[LDA] wurtzite AlN alloyed with Sr and Ge at 25% and 25% of the cation sites, respectively, fully relaxed, single Al24Sr12Ge12N48 SQS (remark: the same calculation in r2SCAN+rVV10 missed its lab check): ordinary component of the high-frequency dielectric tensor, E ⊥ c = 5.60, extraordinary component of the high-frequency dielectric tensor, E ∥ c = 5.68